Computed values

MgZnO2 (P3m1), +2% strain applied along the [0001] axis | PBEsol | avg. transverse strain ε_T -0.614 %
EuIn2Si2 (P4mm), -2.4% strain applied along the [001] axis | PBEsol | avg. transverse strain ε_T 0.587 %
CdZnSSe (P3m1), -1.2% uniaxial strain along [0001] | LDA | avg. transverse strain ε_T 0.360 %
HfZr2N3 (P-3m1), +2.25% strain applied along the [0001] axis | PBE | avg. transverse strain ε_T -0.649 %
MgZn2O3 (P63mc), +0.8% strain applied along the [1-100] axis | PBEsol | avg. transverse strain ε_T -0.293 %
Ge3Si5C5Sn3 (P3m1), -1% strain applied along the [1-100] axis | rev-vdW-DF2 | avg. transverse strain ε_T 0.244 %
V4CP2 (P-62m), -3% strain applied along the [11-20] axis | PBE | avg. transverse strain ε_T 0.883 %
Li3Ag3PAs (P3m1), -0.5% strain applied along the [0001] axis | PBEsol | avg. transverse strain ε_T 0.067 %
Co2PdPtNi2 (P3m1), +0.8% strain applied along the [0001] axis | PBEsol | avg. transverse strain ε_T -0.187 %
Hf2Ti3N5 (I4/mmm), +1.2% strain applied along the [001] axis | PBE | avg. transverse strain ε_T -0.204 %
Ti2NbN3 (P-3m1), +1.5% uniaxial strain along [0001] | PBE | avg. transverse strain ε_T -0.459 %
WMoSTe3 (P3m1), -2% strain applied along the [1-100] axis | rVV10 | avg. transverse strain ε_T 0.435 %
Bi2GaInS6 (P-6m2), +1.5% strain applied along the [0001] axis | PBEsol | avg. transverse strain ε_T -0.550 %
HfZrSi2O8 (I-4), +1% strain applied along the [001] axis | PBEsol | avg. transverse strain ε_T -0.237 %
Si5C4Ge (I-4m2), +1% strain applied along the [001] axis | r2SCAN | avg. transverse strain ε_T -0.262 %
GaAlO3 (R3c), +3% strain applied along the [0001] axis | PBEsol | avg. transverse strain ε_T -0.587 %